Crystal & Space group & System & Method & Remark & Result \\
\hline
Ba$_3$In$_2$O$_5$Cl$_2$ & I4/mmm & - & DD-RSH-CAM & - & theoretical largest gap near E$_F$ 4.340 eV; theoretical ε(lowest unoccupied) − ε(highest occupied) 4.340 eV \\
AuBiO$_2$ & - & (001)-oriented film, about 12 Å thick, orientation given in the ordered crystal's axes, with arsenic in place of the outermost bismuth & HISS & - & theoretical band gap 2.42 eV \\
K3AlO3 & C2/m & Ge substituting for Al, 1 in 4 & r2SCAN meta-GGA & - & cell spin magnetic moment 1 μB; maximum spin magnetic moment on a single atom 0.132 μB \\
SnSi$_5$ & P3m1 & - & r2SCAN meta-GGA & - & a-axis length 3.956 Å; c lattice constant 19.73 Å \\
ZrTiSnS6 & R3 & sheet, 1 layer & rVV10 & doubtful & EA 6.08 eV \\
La$_5$As$_4$S(110) surface & I4/mmm & 6.1 Å thick layer & r2SCAN meta-GGA & - & theoretical band gap 0.00 eV \\
Ni$_2$PtF$_8$ & C2/m & - & GAM & not the ground state & total magnetic moment per atom 0.36 μB/atom \\
LaMgPd$_2$Hg & F222 & - & HSE06 hybrid DFT & - & theoretical band gap 0.00 eV \\